{"compound": "LaSc2Ga4", "space_group": "Immm", "system": "(010) surface, 8.3 Å film", "method": "vdW-DF-C09", "work function [eV]": 2.95}
{"compound": "Zr3Ti2Ag(101) surface", "space_group": "P4/mmm, no. 123", "system": "11.9 Å slab", "method": "vdW-DF2", "work function [eV]": 3.87}